## cinnabar-type mercury(II) oxide, under biaxial strain of +1.5% in the (0001) plane, other dimensions fixed
HSE06@PBE results
calculated lowest direct bandgap: 2.469 eV